Computed values

Q: What does r2SCAN meta-GGA give for the Au_Ag defect in Ni2AgIn3 (space group Cmmm) (1 in 6)?
A: The density of states within about 0.4 eV of the Fermi level is 0.440 states/eV per atom.

Task: estimate the rVV10 result for As substituting for Se (site 3 of 3) in Nb2W2S5Se3 (space group P1) (1 in 6).
Answer: density of states within about 0.4 eV of the Fermi level 0.590 states/eV per atom

Task: estimate the OFR2 result for ordered TiNi6Al0.5Ga0.5 (space group I4/mmm).
Answer: density of states within about 0.4 eV of the Fermi level 0.784 states/eV per atom

Task: estimate the vdW-DF3-opt1 result for the Mn_Fe defect (site 2 of 4) in Fe7Co (space group P-6m2) (14.3% Mn) (remark: doubtful: the cells may be in different spin or electronic states, so their differences needn't come from the stated change).
Answer: density of states within about 0.4 eV of the Fermi level 1.349 states/eV per atom